Simulation summary

crystal, symmetry, system, theory, remark, surface energy per unit area [J/m²], measured
HfTa2O6, P-3m1, "(11-20) surface, 7.2 Å film", DFT-PBEsol, -, 0.69, -
YVO4, I41/amd, "(110) surface, 10.1 Å film", WC, -, 0.86, -
AgAl6, "C2/m, monoclinic", "(100) face, thickness t = 8.7 Å", DFT-PBE, doubtful: it includes the strain energy of another functional's geometry, 0.98, -
PtCuAl4, "P4/mmm, tetragonal", "(101) face, thickness t = 6.7 Å", DFT (r2SCAN), doubtful: it includes the strain energy of another functional's geometry, 1.30, -
monoclinic NaOH, P21/m, "(010) surface, 5.1 Å film", DFT (LDA), doubtful: it includes the strain energy of another functional's geometry, 0.60, -
Li3PS4, I-42m, "(100) surface, 13.9 Å film", DFT (r2SCAN), doubtful: it includes the strain energy of another functional's geometry, 0.54, -
ZrTaMo, "Cmmm, orthorhombic", "(010) face, thickness t = 20.8 Å", WC, doubtful: it includes the strain energy of another functional's geometry, 1.96, -
cobalt monophosphide (CoP), "Pnma, orthorhombic", "(100) face, thickness t = 10.0 Å", MACE-MPA-0 (machine-learned potential), -, 2.07, -
ordered PdGe0.5Si0.5, "Pmn2_1, orthorhombic", "(100) face, thickness t = 6.9 Å", PET-OMAD-S (machine-learned potential), -, 1.38, -
wurtzite zinc oxide, "P6_3mc, hexagonal", "(10-10) face, thickness t = 8.4 Å", Tersoff (force field), -, 0.59, -
Mg3O2Se, P-3m1, "(11-20) surface, 6.6 Å film", SevenNet-l3i5 (machine-learned potential), -, 0.36, -
PbCdSTe, "R3m, rhombohedral", "(11-20) face, thickness t = 6.4 Å", RPBE, doubtful: it includes the strain energy of another functional's geometry, 0.03, -
CdAs, Pbca, "(010) surface, 7.8 Å film", DFT-PBEsol, -, 0.53, -
RuIr, "P-6m2, hexagonal", "(11-20) face, thickness t = 5.4 Å", DFT-PBE, doubtful: it includes the strain energy of another functional's geometry, 3.27, -
NbW3, "Cmmm, orthorhombic", "(010) face, thickness t = 9.0 Å", DFT (r2SCAN), -, 3.23, -
ordered K0.5Na0.5I, "R-3m, rhombohedral", "(11-20) face, thickness t = 9.4 Å", DFT (r2SCAN), doubtful: it includes the strain energy of another functional's geometry, 0.20, -
SrLa, P-6m2, "(11-20) surface, 7.7 Å film", DFT-PBEsol, -, 0.61, -
ordered ReNi2Ga0.5Al0.5, "C2/m, monoclinic", "(100) face, thickness t = 10.6 Å", PET-OMat-S (machine-learned potential), -, 2.19, -
Na3HF2, C2/m, "(100) surface, 15.1 Å film", DFT-PBEsol, doubtful: it includes the strain energy of another functional's geometry, 0.56, -
ordered Mg0.2Cd0.2Zn0.6S, "R3m, rhombohedral", "(11-20) face, thickness t = 5.8 Å", DFT-PBEsol, -, 0.50, -
Cu, Fm-3m, "(110) surface, 7.6 Å film", EAM (force field), -, 1.41, Cu (Fm-3m): mean surface energy 1.67 J/m² (near melting point)
W2MoGe3Si3, "Cm, monoclinic", "(010) face, thickness t = 4.6 Å", PET-MAD-S 1.6 (machine-learned potential), -, 1.86, -
ordered Cd0.5Zn0.5O, "P3m1, trigonal", "(11-20) face, thickness t = 6.7 Å", DFT (r2SCAN), -, 0.84, -
ordered K0.5Na0.5H, "P4/mmm, tetragonal", "(110) face, thickness t = 15.4 Å", DFT-PBEsol, doubtful: it includes the strain energy of another functional's geometry, 0.10, -
rhombohedral antimony, -, "(0001) face, thickness t = 11.1 Å", PET-OMAD-S (machine-learned potential), -, 0.28, -
CuPt-ordered GaAs0.5Sb0.5, -, "(11-20) face, thickness t = 4.2 Å", DFT-PBE, doubtful: it includes the strain energy of another functional's geometry, 0.37, -
tellurium (Te), "P3_121, trigonal", "(0001) face, thickness t = 6.0 Å", PET-OMat-S+D3(BJ) (machine-learned potential), -, 0.34, -
PdNiGe2, "Pmc2_1, orthorhombic", "(010) face, thickness t = 18.0 Å", DFT-PBE, doubtful: it includes the strain energy of another functional's geometry, 1.41, -
Au2CuSn3, "P-3m1, trigonal", "(10-10) face, thickness t = 3.7 Å", DFT-PBEsol, -, 0.67, -
rock-salt lanthanum monoselenide, "Fm-3m, cubic", "(110) face, thickness t = 6.4 Å", DFT (r2SCAN), -, 0.94, -
LaRu3SiSb, "P-6m2, hexagonal", "(11-20) face, thickness t = 8.6 Å", PET-OMat-S (machine-learned potential), -, 1.41, -
AgCuAl2, "R3m, rhombohedral", "(11-20) face, thickness t = 7.2 Å", SevenNet-0 (machine-learned potential), -, 0.93, -